Q: What does HSE06 give for As on Si's site next to Cl on C's site in 4H-SiC in P63mc (4H polytype, charge +1, spin 1/2, on the hexagonal site of C and the hexagonal site of Si, about Cs symmetry, nucleus: Si with 3 C at 1.83 Å and 1 Cl at 2.45 Å, with the most spin) (remark: the isotropic part lacks core polarization)?
A: The principal ²⁹Si hyperfine value (smallest in size) is -55.5 MHz, the principal ²⁹Si hyperfine value (middle in size) is -55.6 MHz and the principal ²⁹Si hyperfine value (largest in size) is -185 MHz.